DFT results

crystal & space group & case & method & remark & result \\
\hline
hydroxylated anatase TiO$_{2}$(001) with 4.7 terminal OH/nm² & - & reaction O-H* + O-Ti(OH)3* → (O)2Ti(OH)2* + H2O (condensation; following O-H* + TiCl4 → O-TiCl3* + HCl and then O-TiCl3* + H2O → O-TiCl2(OH)* + HCl and then O-TiCl2(OH)* + H2O → O-TiCl(OH)2* + HCl and then O-TiCl(OH)2* + H2O → O-Ti(OH)3* + HCl; the grafted Ti is bonded to two O of the surface), 1.28 nm² cell & rev-vdW-DF2//r2SCAN+rVV10 & not checked against measurements & activation barrier 0.37 eV; reverse barrier from the adsorbed products 0.08 eV \\
indium gallium oxide (amorphous, 2 In per 1 Ga) & - & Ga atom (bonded to 4 O; to 5 O without the defect; 2.64 Å from the defect) at interstitial H (charge -1; as H on metal; nearest metals Ga at 1.5 Å, In at 2.5 Å, Ga at 2.6 Å, Ga at 3.1 Å and In at 3.4 Å) & LAK on r2SCAN geometries & such values missed their lab check; a learned potential made the glass; usually not the lowest form at this charge; includes a lasting rearrangement of the glass & gallium-71 quadrupolar coupling C_Q 29.7 MHz \\
non-crystalline In–Ga–Zn oxide with [In]:[Ga]:[Zn] = 1:4:1 & - & O atom (bonded to 1 In and 3 Ga; 2.42 Å from the defect) at interstitial H (charge -1; as a hydroxyl; nearest metals Ga at 2.3 Å, Zn at 2.6 Å, Ga at 2.6 Å, In at 2.8 Å and Zn at 2.9 Å) & LAK on r2SCAN geometries & such values missed their lab check; a learned potential made the glass; metals trap two of the electrons, and in HSE06 such forms are almost never as stable as charge +1; includes a lasting rearrangement of the glass & ¹⁷O C_Q -2.53 MHz \\
GaAl3P4 & P-43m & Te on P's site, an ordered alloy & DD-RSH-CAM & a further charge may be stable; this method missed its lab check & max. stable charge state q 1 e; lowest value of q among the stable charge states 0.00 e \\
Mg-doped Σ11 (113)[1$\bar{1}$0] symmetric tilt grain boundary in bcc Mo & - & one solute atom per 0.99 nm² & RPBE & only its sign in r2SCAN was checked against measurements & Rice-Wang ΔW$_{sep}$ per solute, no solute migration to a better surface site after cleavage (< 0 embrittling) -0.45 eV \\
w-aluminium nitride & - & sulfur–vacancy defect pair (SN–VAl), charge 0, spin 1, about Cs symmetry, nucleus: N with 4 Al at 1.89 to 1.90 Å, 2.9 Å from the atom with the most spin, mean of 2 alike, the higher in isotropic coupling's size of 2 such & r2SCAN on HSE06 geometries & - & quadrupolar coupling constant C$_{Q}$ for nitrogen-14 0.13 MHz; Voronoi atomic spin population ρ 0.042 electrons \\
Zn(C$_{4}$H$_{13}$N$_{3}$)(H$_{2}$O)$_{3}$²⁺ (aq) & - & octahedral, singlet, ligand bound by 3 amine N; ligand, in any protonation state: diethylenetriamine & B3LYP-D4/C-PCM with no outer waters & - & distance from the most positive H to its bonded O atom 0.971 Å; zero-point vibrational energy (ZPVE) 691.2 kJ/mol; CN_Zn 6 \\
diffusion of Zr along the Σ9 (221)[1$\bar{1}$0] symmetric tilt grain boundary of fcc Cu & - & - & PBEsol & the same calculation in r2SCAN missed its lab check & diffusion activation energy along [1$\bar{1}$0], including any defect formation 0.99 eV \\